Simulation summary

[DFT (PBE)] Si₃Ge₂Sn (space group P3m1), +0.5% uniaxial strain along [0001]: mean transverse strain = -0.094 %
[DFT (PBEsol)] Ta₅NbN₆ (space group P6̄), +2.4% uniaxial strain along [11-20]: mean transverse strain = -0.588 %
[DFT (PBE)] CsRbHfF₆ (space group P3m1), +1% uniaxial strain along [11-20]: mean transverse strain = -0.311 %
[DFT (PBEsol)] GaAlP₂ (space group P4̄m2), +0.75% uniaxial strain along [001]: mean transverse strain = -0.240 %
[PBE+D3(BJ)] Se (space group P3121), -1% uniaxial strain along [11-20]: mean transverse strain = 0.231 %
[PBE+D3(BJ)] ZrSeTe (space group P-6m2), -1% uniaxial strain along [11-20]: mean transverse strain = 0.384 %
[DFT (r2SCAN)] Ba₃AsPO₈ (space group R3m), +4.5% uniaxial strain along [0001]: mean transverse strain = -1.109 %
[DFT (PBEsol)] PtPdTe2Se2 (space group P3m1), +2% uniaxial strain along [11-20]: mean transverse strain = -0.727 %
[DFT (PBE)] SnPb₂S₃ (space group I4/mmm), -1.5% uniaxial strain along [001]: mean transverse strain = 0.157 %
[DFT (PBE)] tetragonal perovskite PbTiO₃, +3.6% uniaxial strain along [001]: mean transverse strain = -0.616 %
[DFT (PBEsol)] SnSi₂Ge₃ (space group P3m1), -1.5% uniaxial strain along [1-100]: mean transverse strain = 0.323 %
[DFT (r2SCAN)] LiLaV₂O₇ (space group I4̄m2), +3% uniaxial strain along [110]: mean transverse strain = -1.363 %